| Compound | Space group | System | Theory | Acceptor ionization energy [eV] | Deepest defect transition level, from the nearer of the VBM and CBM [eV] |
|---|---|---|---|---|---|
| Y3Si6N11 | P4bm, No. 100 | oxygen at an interstitial site | r²SCAN, against HSE06's band edges | 1.74 | 1.74 |